Calculated properties

We ran HISS on the (100) facet of tetragonal barium copper antimonide (BaCu2Sb2) (space group P4/nmm) (slab thickness = 6.9 Å) and found that its calculated band gap is 0.00 eV. We ran r²SCAN on a Si-for-P substitution (4-fold site) in orthorhombic rubidium potassium gold phosphide (RbKAuP) (space group Amm2) (on 1 of 8 sublattice sites) and found that its net spin moment of the cell is 1 μB and its largest spin moment on one atom is 0.194 μB. We ran MEAM (force field) on trigonal Fe-Co-Ni compound Fe2CoNi3(11-20) surface (space group P-3m1) (slab thickness = 6.2 Å) and found that its surface energy is 2.12 J/m2. When a (010) slab of Mo-Cr compound MoCr (slab thickness ca. 11 Å, Miller indices {110} in the underlying cubic lattice, V substitution at the outermost Cr positions) is calculated with PBEsol, the work function is 4.77 eV. We ran PBEsol on a neutral Sc-on-Rh antisite defect in orthorhombic Sc-Rh-Au compound Sc5Rh2Au (space group Fmmm) (calculated in a cell of 32 atoms) and found that its density of states within about 0.4 eV of the Fermi level is 1.078 states/eV per atom. When alpha-diniobium carbide(010) surface (space group Pnma) (slab thickness = 6.1 Å) is calculated with HSE06 (remark: doubtful: it includes the strain energy of another functional's geometry), the surface energy is 3.41 J/m2. When orthorhombic Zr-Ti-Rh compound Zr2TiRh3(001) surface (space group Immm) (slab thickness = 21.9 Å) is calculated with r2SCAN+SOC, the work function is 3.88 eV. When monoclinic Cd4HgSeTe4(010) surface (space group Cm) (slab thickness = 4.5 Å) is calculated with r²SCAN, the surface energy is 0.22 J/m2. When monoclinic La-Pd-Sn compound La3Pd2Sn4(010) surface (space group C2/m) (slab thickness = 4.7 Å) is calculated with r²SCAN, the density of states within about 0.2 eV of the Fermi level is 0.524 states/eV per atom. When the (110) surface of Li2CdTl (space group F-43m) (4.8 Å film) is calculated with LDA, the work function is 3.84 eV. We ran r2SCAN+rVV10 on Pt4S3Te5 (space group P3m1) and found that its density of states within about 0.4 eV of the Fermi level is 0.333 states/eV per atom. We ran r2SCAN+rVV10 on a sheet of CoCl3 (space group P-31m) (1 layer) and found that its ionization potential is 7.19 eV. When a neutral vacancy on the Ga sublattice (site 3 of 3) in tetragonal indium gallium aluminum selenide (In4Ga3AlSe8) (space group P-42m) (calculated in a cell of 32 atoms) is calculated with HSE06, the density of states within about 0.4 eV of the Fermi level is 0.305 states/eV per atom. We ran optB88-vdW on orthorhombic Sr-Zn compound SrZn(001) surface (space group Pnma) (slab thickness = 9.3 Å) (remark: doubtful: it includes the strain energy of another functional's geometry) and found that its surface energy is 0.60 J/m2. We ran r²SCAN on clinopyroxene CaFeGe2O6(001) surface (slab thickness = 5.2 Å) and found that its surface energy is 0.86 J/m2. We ran HSE06 on an isolated sheet of LuHCl and found that its work function is 2.86 eV. When the (110) facet of tetragonal indium telluride (In3Te) (space group P4/mmm) (slab thickness = 5.6 Å) is calculated with HSE06, the work function is 4.02 eV. We ran HSE06 on cubic PtSbAs (space group P2_13) (remark: doubtful: it includes the strain energy of another functional's geometry) and found that its formation energy is -0.65 eV/atom. We ran r2SCAN+D3(BJ) on monoclinic B5As3Sb2(100) surface (space group C2) (slab thickness = 15.7 Å) and found that its surface energy is 1.92 J/m2. When a (10-10) film of RuB (about 12 Å thick, with Ga for the outermost B) is calculated with HSEsol, the calculated band gap is 0.00 eV. When monoclinic Ni-Au compound NiAu2 (space group C2/m) is calculated with EAM (force field), the volume is 15.1 Å³/atom. We ran LDA on orthorhombic V-Mo-Pt compound VMoPt4 (space group Pmmm) and found that its calculated band gap is 0.00 eV. We ran PBEsol on triclinic Co-Pt-Cu compound CoPt4Cu3 (space group P1) and found that its density of states within about 0.4 eV of the Fermi level is 0.908 states/eV per atom, its spin polarisation near the Fermi level is -29.36 % and its largest spin moment on one atom is 1.804 μB. When the neutral La self-interstitial in orthorhombic lanthanum iridium phosphide (La3Ir4P4) (space group Immm) (calculated in a cell of 33 atoms) is calculated with PBEsol, the density of states within about 0.4 eV of the Fermi level is 0.461 states/eV per atom. We ran PET-OMAD-S (machine-learned potential) on rhombohedral Ta-Ru compound TaRu3 (space group R-3m) and found that its volume is 14.3 Å³/atom. When rhombohedral molybdenum tungsten silicide (Mo3W3Si2) (space group R32) is calculated with PBEsol, the longitudinal speed of sound in a polycrystal is 6.088 km/s, the transverse speed of sound in a polycrystal is 3.357 km/s and the elastic Debye temperature is 456.4 K. We ran r²SCAN on BaZn2AlGa4 (space group Immm) and found that its formation energy is -0.24 eV/atom. When the (11-20) surface of Mn3Co3Si2 (space group R3m) (9.8 Å film) is calculated with r²SCAN, the work function is 4.38 eV. When a Pd-for-Si substitution in Mn5Si3-type Y5Si3 (on 1 of 12 sublattice sites) is calculated with PET-OMat-S (machine-learned potential), the substitution energy is 0.46 eV. When tetragonal Ir-Co compound Ir4Co(110) surface (space group I4/m) (slab thickness = 4.2 Å) is calculated with HSE06, the calculated band gap is 0.00 eV. We ran HISS on a neutral vacancy on the Ni sublattice in monoclinic copper nickel tin oxide (Cu2NiSnO4) (space group P2/m) (calculated in a cell of 32 atoms) and found that its calculated widest gap near the Fermi level is 1.358 eV, its calculated gap between filled and empty levels is 0.000 eV, its net spin moment of the cell is 4 μB and its largest spin moment on one atom is 1.764 μB. We ran PBEsol on Sn substituting for As (site 4 of 4) in In3GaAs4 (space group Pm) (1 in 16) and found that its substitution energy is 1.27 eV.